## double perovskite strontium yttrium niobate
HSE results
lattice constant a: 5.791 angstrom
cell length b: 5.873 angstrom
unit-cell edge length c: 10.044 angstrom
angle β between lattice vectors a and c: 125.00 degrees

## B1 yttrium nitride, on the r2SCAN structure
PBE0 results
theoretical Eg: 1.75 eV
experiment: band gap = 1.5 eV